r2SCAN+rVV10 predicts that SiHCl3 adsorbed on a free monolayer of WS2 (coverage 0.72 per nm², intact) has an E_def,surf of 0.00 eV, a deformation energy of the adsorbate of 0.00 eV, an interaction energy between the deformed adsorbate and the deformed surface of -0.36 eV, a ΔEc,nl on adsorption (nonlocal dispersion term) of -0.29 eV, a change in zero-point energy upon adsorption of 0.01 eV and a maximum harmonic frequency of the adsorbate of 2302 cm-1. r2SCAN+rVV10 gives COS adsorbed on the clean m-ZrO2(-111) surface (adsorbed without dissociation, 0.75/nm²) an E_def,surf of 1.88 eV, a deformation energy of the adsorbate of 2.44 eV, an interaction energy between the deformed adsorbate and the deformed surface of -5.73 eV, a ΔEc,nl on adsorption (nonlocal dispersion term) of -0.32 eV, a change in zero-point energy upon adsorption of 0.07 eV and a maximum harmonic frequency of the adsorbate of 1441 cm-1. r2SCAN+rVV10 gives SiH2(NEt2)2 adsorbed on Si(111), with one Cl on each top Si atom (coverage 0.65 per nm², intact) (remark: the gap nearly closes, so it's sensitive to the cell and method) an E_def,surf of 0.00 eV, a deformation energy of the adsorbate of 0.06 eV, an interaction energy between the deformed adsorbate and the deformed surface of -0.61 eV and a ΔEc,nl on adsorption (nonlocal dispersion term) of -0.45 eV. r2SCAN+rVV10 gives InMe3 adsorbed on diamond(111), with one H on each top C atom (adsorbed without dissociation, 1.14/nm²) an E_def,surf of 0.00 eV, a deformation energy of the adsorbate of 0.02 eV, an interaction energy between the deformed adsorbate and the deformed surface of -0.54 eV and a ΔEc,nl on adsorption (nonlocal dispersion term) of -0.37 eV. r2SCAN+rVV10 predicts that InMe3 adsorbed on bare zinc-blende ZnS(110) (adsorbed without dissociation, 0.82/nm²) has an E_def,surf of 0.22 eV, a deformation energy of the adsorbate of 0.21 eV, an interaction energy between the deformed adsorbate and the deformed surface of -1.57 eV and a ΔEc,nl on adsorption (nonlocal dispersion term) of -0.39 eV. r2SCAN+rVV10 predicts that Mo(CO)6 adsorbed on the bare (110) facet of Ta (adsorbed without dissociation, 0.81/nm²) has an E_def,surf of 0.34 eV, a deformation energy of the adsorbate of 13.54 eV, an interaction energy between the deformed adsorbate and the deformed surface of -24.25 eV and a ΔEc,nl on adsorption (nonlocal dispersion term) of -1.16 eV. r2SCAN+rVV10 predicts that ZrCl4 adsorbed on bare tetragonal SrTiO3(001), TiO2-ended (coverage 0.83 per nm², intact) (remark: the real surface's reconstruction is left out) has an E_def,surf of 3.62 eV, a deformation energy of the adsorbate of 5.94 eV, an interaction energy between the deformed adsorbate and the deformed surface of -15.02 eV, a ΔEc,nl on adsorption (nonlocal dispersion term) of -0.72 eV, a change in zero-point energy upon adsorption of 0.05 eV and a maximum harmonic frequency of the adsorbate of 476 cm-1. r2SCAN+rVV10 predicts that CoCp(CO)2 adsorbed on amorphous HfO2 with 6.7 F per nm² (coverage 0.84 per nm², intact) (remark: one small patch, and a learned potential made the glass; the surface is metastable, as it has a lower form) has an E_def,surf of 0.34 eV, a deformation energy of the adsorbate of 0.03 eV, an interaction energy between the deformed adsorbate and the deformed surface of -1.67 eV and a ΔEc,nl on adsorption (nonlocal dispersion term) of -0.64 eV.